| formula | space group | case | functional | remark | result |
|---|---|---|---|---|---|
| wurtzite Al0.67Sc0.33N in which Be replaces 8.33% of the cations and O replaces 8.33% of the anions | - | stress-free, one quasi-random Al28Sc16Be4N44O4 cell | HSE | the same calculation in r2SCAN+rVV10 missed its lab check; functionals disagree widely | k_t² 20.5 % |
| a-In–Ga–Zn–O with cation ratio In:Ga:Zn = 3:1:2 | - | O atom (neighbours Ga at 1.86 Å (which has 5 O), Zn at 1.96 Å (4 O), In at 2.08 Å (6 O); 2.16 Å from the defect) at an O vacancy (charge +2; the missing O was bonded to 2 In and 1 Ga; nearest metals In at 2.2 Å, In at 2.5 Å, Ga at 3.0 Å, Ga at 3.1 Å and In at 3.3 Å) | LAK with a full core hole on r2SCAN geometries | such values missed their lab check; a learned potential made the glass; includes a lasting rearrangement of the glass | O K-edge absorption onset shift relative to the same atom without the defect -0.56 eV; O K-edge XANES centroid shift (same atom, with defect minus without) 0.12 eV |
| reaction Al(iPr-amd)(C2H5)2* → Al(iPr-amd)(C2H5)* + C2H5* on Al/Co-terminated CoAl(110) | - | iPr-amd: N,N'-diisopropylacetamidinate | RPBE//rev-vdW-DF2 | this method puts whole depositions too far uphill | reaction energy for separately adsorbed reactants and products -1.25 eV |
| 4H-SiC | P6_3mc, #186 | hydrogen interstitial (H_i), 4H polytype, charge 0, spin 1/2, about C3v symmetry, nucleus: C with 4 Si at 1.88 to 1.89 Å, 3.83 Å from the atom with the most spin, mean of 3 alike | r2SCAN on HSE06 geometries | this charge is never the stable one | N↑ − N↓ in the atom's Voronoi cell 0.018 electrons |